compound	symmetry	case	functional	remark	result
beta-Ga2O3	C2/m	Mg on Ga's site next to S on O's site	hybrid DFT (HSE06)	S_O(+4) may not be converged; the host may rearrange around S_O(+4)	complex binding energy for (Mg_Ga–S_O)^{•••} formed from Mg_Ga′ + S_O^{••••} (isolated defects minus complex) 1.99 eV
disilicon dinitride oxide (Si2N2O)	Cmc21	B dopant on a Si site neighboring a C dopant on a N site (BSi–CN)	hybrid DFT (HSE06)	B_Si–C_N(+2) has rearranged away from the named sites; the host may rearrange around B_Si–C_N(+2); B_Si–C_N can rearrange into a lower defect	complex binding energy for (B_Si–C_N)^{••} formed from B_Si^{•} + C_N^{•} (isolated defects minus complex) 2.38 eV
zinc telluride (ZnTe)	F-43m	P dopant on a Te site neighboring a vacancy on the Te sublattice (PTe–VTe)	DFT (r2SCAN)	P_Te–v_Te can rearrange into a lower defect; v_Te can rearrange into a lower defect	complex binding energy for (P_Te–V_Te)^{•} formed from P_Te′ + V_Te^{••} (isolated defects minus complex) 0.67 eV
c-indium oxide	-	C dopant on an O site neighboring a vacancy on the O sublattice (CO–VO)	hybrid DFT (HSE06)	C_O–v_O(+8) may not be converged; the host may rearrange around C_O–v_O(+8); C_O(+6) may not be converged	complex binding energy for Fermi level at the host's own trapped hole's level (isolated defects minus complex) -2.73 eV
HZO (HfZrO4)	Pc	Mg dopant on a Hf site neighboring a Sr dopant on a Hf site (MgHf–SrHf), alloy in an ordered configuration	PBE0	-	complex binding energy for (Mg_Hf–Sr_Hf)′′′′ formed from Mg_Hf′′ + Sr_Hf′′ (isolated defects minus complex) -0.46 eV
rutile GeO2	P42/mnm	F on O's site next to Sb on Ge's site	hybrid DFT (HSE06)	-	complex binding energy for (F_O–Sb_Ge)^{••} formed from F_O^{•} + Sb_Ge^{•} (isolated defects minus complex) -0.77 eV; complex binding energy for (F_O–Sb_Ge)^{×} formed from F_O^{•} + Sb_Ge^{•} + 2 e⁻ (isolated defects minus complex) 0.07 eV
monoclinic zirconia	-	Ti dopant on a Zr site neighboring an Y dopant on a Zr site (TiZr–YZr)	hybrid DFT (HSE06)	-	complex binding energy for (Ti_Zr–Y_Zr)^{×} formed from Ti_Zr^{×} + Y_Zr^{×} (isolated defects minus complex) 0.43 eV; complex binding energy for (Ti_Zr–Y_Zr)′ formed from Ti_Zr^{×} + Y_Zr′ (isolated defects minus complex) 0.19 eV; complex binding energy for (Ti_Zr–Y_Zr)′′ formed from Ti_Zr′ + Y_Zr′ (isolated defects minus complex) -0.11 eV
zircon-type hafnium silicate	-	La dopant on a Hf site neighboring a P dopant on a Si site (LaHf–PSi)	PBE0	La_Hf–P_Si(-4) has rearranged away from the named sites; some electrons of La_Hf–P_Si(-4) may be the host's own; La_Hf–P_Si(-4) may not be converged; some electrons of P_Si(-3) may be the host's own	complex binding energy for (La_Hf–P_Si)′′′′ formed from La_Hf′ + P_Si′′′ (isolated defects minus complex) -0.50 eV
zinc-blende InP	F-43m	Be on In's site next to Be on In's site	hybrid DFT (HSE06)	the host may rearrange around Be_In–Be_In(0)	complex binding energy for Fermi level at the valence band maximum (isolated defects minus complex) 0.43 eV; complex binding energy for neutral pair from neutral constituents (isolated defects minus complex) 0.43 eV
zinc-blende SiGe	F-43m	vacancy of Si next to a vacancy of Si, an ordered alloy	hybrid DFT (HSE06)	v_Si–v_Si(-2) can rearrange into a lower defect; v_Si–v_Si can rearrange into a lower defect	complex binding energy for Fermi level at the conduction band minimum (isolated defects minus complex) -0.21 eV
α-quartz silica	-	As dopant on a Si site neighboring an As dopant on a Si site (AsSi–AsSi)	hybrid DFT (HSE06)	the host may rearrange around As_Si–As_Si(0)	complex binding energy for Fermi level in the middle of the gap (isolated defects minus complex) 1.00 eV; complex binding energy for neutral pair from neutral constituents (isolated defects minus complex) 2.11 eV
hexagonal lanthanum oxide	P-3m1	vacancy on the O sublattice neighboring the H interstitial (V_O–H_i)	DFT (r2SCAN)	the atom fills the vacancy	complex binding energy for (V_O–H_i)^{•} formed from V_O^{••} + H_i′ (isolated defects minus complex) 1.69 eV
2H-tungsten diselenide	-	Ta dopant on a W site neighboring a vacancy on the W sublattice (TaW–VW)	hybrid DFT (HSE06)	Ta_W–v_W(-3) may not be converged	complex binding energy for (Ta_W–V_W)′′′ formed from Ta_W′ + V_W′′ (isolated defects minus complex) -0.44 eV
o-hafnium oxide	Pca21	La dopant on a Hf site neighboring a Mg dopant on a Hf site (LaHf–MgHf)	PBE0	the host may rearrange around Mg_Hf(0)	complex binding energy for (La_Hf–Mg_Hf)′ formed from La_Hf′ + Mg_Hf^{×} (isolated defects minus complex) 1.04 eV
rocksalt magnesium oxide	-	Na dopant on a Mg site neighboring a Na dopant on a Mg site (NaMg–NaMg)	PBE0	-	complex binding energy for (Na_Mg–Na_Mg)^{×} formed from Na_Mg^{×} + Na_Mg^{×} (isolated defects minus complex) 0.60 eV; complex binding energy for (Na_Mg–Na_Mg)′ formed from Na_Mg′ + Na_Mg^{×} (isolated defects minus complex) 0.32 eV; complex binding energy for (Na_Mg–Na_Mg)′′ formed from Na_Mg′ + Na_Mg′ (isolated defects minus complex) -0.41 eV
rhombohedral LaAlO3	R-3c	Mg on Al's site next to a vacancy of Al	PBE0	the host may rearrange around Mg_Al–v_Al(+2); the host may rearrange around v_Al(+2); a lower state of v_Al(+2) may be missing	complex binding energy for (Mg_Al–V_Al)^{••} formed from Mg_Al^{×} + V_Al^{••} (isolated defects minus complex) 0.93 eV
wurtzite AlN	P63mc	Li on Al's site next to a vacancy of N	hybrid DFT (HSE06)	-	complex binding energy for (Li_Al–V_N)^{••} formed from Li_Al^{×} + V_N^{••} (isolated defects minus complex) 2.74 eV; complex binding energy for (Li_Al–V_N)^{•} formed from Li_Al^{×} + V_N^{•} (isolated defects minus complex) 3.35 eV; complex binding energy for (Li_Al–V_N)^{×} formed from Li_Al′ + V_N^{•} (isolated defects minus complex) 2.51 eV; complex binding energy for (Li_Al–V_N)′ formed from Li_Al′′ + V_N^{•} (isolated defects minus complex) 2.25 eV; complex binding energy for (Li_Al–V_N)′′ formed from Li_Al′′ + V_N^{×} (isolated defects minus complex) 1.03 eV
α-alumina	-	H interstitial neighboring an O interstitial (H_i–O_i)	PBE0	-	complex binding energy for (H_i–O_i)^{••} formed from H_i^{•} + O_i^{•} (isolated defects minus complex) -0.15 eV; complex binding energy for (H_i–O_i)^{•} formed from H_i^{•} + O_i^{×} (isolated defects minus complex) 0.38 eV; complex binding energy for (H_i–O_i)′ formed from H_i^{•} + O_i′′ (isolated defects minus complex) 1.83 eV
h-boron nitride	-	C dopant on a B site neighboring a C dopant on a B site (CB–CB)	DFT (r2SCAN)	-	complex binding energy for (C_B–C_B)^{••} formed from C_B^{•} + C_B^{•} (isolated defects minus complex) -1.44 eV; complex binding energy for (C_B–C_B)^{•} formed from C_B^{×} + C_B^{•} (isolated defects minus complex) 0.12 eV; complex binding energy for (C_B–C_B)^{×} formed from C_B^{×} + C_B^{×} (isolated defects minus complex) -0.07 eV; complex binding energy for (C_B–C_B)′ formed from C_B′ + C_B^{×} (isolated defects minus complex) 0.05 eV
4H-silicon carbide	P63mc	As dopant on a Si site neighboring a P dopant on a C site (AsSi–PC)	hybrid DFT (HSE06)	As_Si–P_C(+2) can rearrange into a lower defect	complex binding energy for (As_Si–P_C)^{••} formed from As_Si^{•} + P_C^{•} (isolated defects minus complex) -0.52 eV
cubic boron arsenide	-	vacancy on the As sublattice neighboring the H interstitial (V_As–H_i)	hybrid DFT (HSE06)	v_As–H_i(0) can rearrange into a lower defect; v_As–H_i can rearrange into a lower defect; v_As(0) can rearrange into a lower defect	complex binding energy for (V_As–H_i)^{×} formed from V_As^{×} + H_i^{×} (isolated defects minus complex) 3.91 eV
zincblende gallium arsenide	F-43m	antisite As on the Ga sublattice neighboring a S dopant on an As site (AsGa–SAs)	hybrid DFT (HSE06)	-	complex binding energy for Fermi level at the valence band maximum (isolated defects minus complex) -0.42 eV; complex binding energy for Fermi level in the middle of the gap (isolated defects minus complex) 0.75 eV; complex binding energy for Fermi level at the conduction band minimum (isolated defects minus complex) 0.93 eV; complex binding energy for neutral pair from neutral constituents (isolated defects minus complex) 0.93 eV
hexagonal gallium nitride	-	B dopant on a Ga site neighboring a Be dopant on a Ga site (BGa–BeGa)	hybrid DFT (HSE06)	-	complex binding energy for Fermi level at the valence band maximum (isolated defects minus complex) 0.42 eV; complex binding energy for Fermi level in the middle of the gap (isolated defects minus complex) -0.06 eV; complex binding energy for Fermi level at the conduction band minimum (isolated defects minus complex) -0.06 eV; complex binding energy for neutral pair from neutral constituents (isolated defects minus complex) 0.47 eV
diamond cubic silicon	Fd-3m	Si vacancy neighboring the O interstitial (V_Si–O_i)	hybrid DFT (HSE06)	the host may rearrange around v_Si(-2)	complex binding energy for Fermi level at the conduction band minimum (isolated defects minus complex) 1.59 eV
β-silicon nitride	P63/m	P dopant on a Si site neighboring antisite Si on the N sublattice (PSi–SiN)	DFT (r2SCAN)	P_Si–Si_N(-1) can rearrange into a lower defect; P_Si–Si_N can rearrange into a lower defect	complex binding energy for (P_Si–Si_N)′ formed from P_Si^{×} + Si_N′ (isolated defects minus complex) 5.10 eV
IGZO (InGaZnO4)	P2/m	N dopant on an O site neighboring a Sn dopant on an In site (NO–SnIn), alloy in an ordered configuration	PBE0	-	complex binding energy for (N_O–Sn_In)^{•} formed from N_O^{×} + Sn_In^{•} (isolated defects minus complex) -0.63 eV; complex binding energy for (N_O–Sn_In)^{×} formed from N_O′ + Sn_In^{•} (isolated defects minus complex) 0.56 eV
rutile SnO2	P42/mnm	Sb on Sn's site next to a vacancy of Sn	DFT (r2SCAN)	the host may rearrange around Sb_Sn–v_Sn(0); Sb_Sn–v_Sn can rearrange into a lower defect; the host may rearrange around v_Sn(-1); v_Sn can rearrange into a lower defect	complex binding energy for (Sb_Sn–V_Sn)^{×} formed from Sb_Sn^{•} + V_Sn′ (isolated defects minus complex) 1.10 eV